DFT results

When near-interfacial oxygen vacancy in the Al2O3/GaN(0001) system (a-Al2O3 on Ga-face GaN(0001), interface 1, 1.1 Å into the a-Al2O3, 2 Al + 1 Ga neighbours) is calculated with TASK (remark: one site in one model; shallow levels aren't counted; includes a wider rearrangement of the stack; a lower structure may be missing), the thermodynamically stable charge state for E_F at the GaN valence band maximum is 2 e and the stable charge state for the Fermi level at the GaN conduction band minimum is 0.00 e.